DFT results

[HSE06 hybrid DFT] aluminium nitride (AlN), Hᵢ-C_N, charge -1, spin 1/2, about Cs symmetry, nucleus: Al with 3 N at 1.90 to 1.92 Å and 1 C at 1.92 Å, 3.64 Å from the atom with the most spin (remark: this charge is never the stable one; the isotropic part lacks core polarization): isotropic ²⁷Al hyperfine coupling a = 171 MHz, axial ²⁷Al hyperfine coupling b (A∥ = a + 2b) = 12.1 MHz
[r²SCAN+rVV10] Al substituting for Hf at the 180° domain wall on (010) in ferroelectric orthorhombic (Pca2_1) Hf₀.₅Zr₀.₅O₂, with the tetragonal pattern kept and the polar layers in register, cations ordered in planes that alternate along c, at -2% biaxial strain across the polar axis, charge -1, defect at (0, 0, 0) of the non-polar parent's cell, one defect per 53 Å² of wall, wall moving with oxygen staying in its cation tetrahedron (remark: not checked against measurements; the periodic cell distorts the wall's potential step; a lower state, in which the wall leaves or distant rows reverse, isn't counted; corrected for a drift in the clean cell's energy; uncorrected for its images' field, which can attract the wall): barrier for the wall to step through the defect (easier direction) = 0.124 eV, barrier for the wall to step through the defect (harder direction) = 0.325 eV
[rev-vdW-DF2] reaction of adsorbed MoF₂ with adsorbed H to form adsorbed MoF and adsorbed HF on the Si-terminated (112) surface of MoSi₂ in the tetragonal structure (remark: this method puts whole depositions too far uphill; the surface itself rearranges): reaction energy (each species adsorbed separately) = -0.18 eV
[r²SCAN+rVV10] MnCl₂ (101̄4) surface, reaction Mn(py)* + 2 Cl* → Mn vacancy + MnCl2(py)(g) (py = pyridine) at a top Mn atom (originally bonded to 5 Cl), surface unit cell of 1.58 nm² (remark: not checked against measurements): desorption energy of the etch product = 2.76 eV